First-principles data

When the reaction O-[C6H15Si]* + MoO2Cl2 → O-MoOCl2(O[C6H15Si])* at a full inhibitor layer of butyl(dimethylamino)dimethylsilane (bound by SiMe2(nBu)(NMe2) + H* → SiC6H15* + C2H7N; 2.7 per nm²) on amorphous Al2O3 with 7.2 OH per nm² (1.11 nm² cell) is calculated with optB88-vdW//r2SCAN+rVV10 (remark: not checked against measurements; a higher saddle may lie on the way; an unconfirmed saddle; one patch of a glass that a learned potential made; the slab has a lower form), the ETS − E(separated reactants) is 0.73 eV and the ETS − EIS, with the adsorbed state as initial state (IS) is 1.29 eV.